PtRuNi2Si4 (Pm); PBEsol; mean distance from the Ru site to its 10 nearest neighbours: 2.598 Å